Computed values

Sn3Ge3Se5Te (space group Cm)
functional: HSE06
calculated widest DOS gap near the Fermi level EF: 0.494 eV
calculated E_LUMO − E_HOMO: 0.494 eV

AgRb₅As₂ (space group R-3m)
functional: r²SCAN+D3(BJ)
calculated widest DOS gap near the Fermi level EF: 1.019 eV
calculated E_LUMO − E_HOMO: 1.019 eV